Calculated properties

- MgLi2 [Fd-3m]: MEAM (force field) lowest optical phonon frequency at Γ (imaginary shown as negative) -35.07 cm^-1
- Zr2SSe3 [C2]: LAK m_h* (harmonic average over directions) 2.458 m_0
- tetragonal Ca2NbSnO6 [I4/m, tetragonal]: MACE-MPA-0 (machine-learned potential) (remark: without LO-TO splitting) highest Γ-point phonon frequency 621 cm^-1
- Sn2SiGeSe8, two-dimensional (2D) nanosheet, +2.4% biaxial strain in its plane: r2SCAN+rVV10 ionization potential 6.29 eV